Simulation summary

Na₇LiLu₈S₁₆ (R3̄m, No. 166)
functional: HSE
calculated bandgap: 3.28 eV